First-principles data

With r2SCAN+rVV10, we obtain for lone zinc adatom on suspended monolayer 1H-MoTe2 with a molybdenum monovacancy (at the top of the penetration barrier) an out-of-plane distance from the center plane of the sheet of 4.80 Å, a Zn Bader charge of 0.01 e, a Hirshfeld moment on Zn of 0.00 μ_B, a total spin moment of the cell of 4 μ_B, a shortest Zn-Te distance of 3.66 Å and a deformation energy of the sheet of 0.00 eV.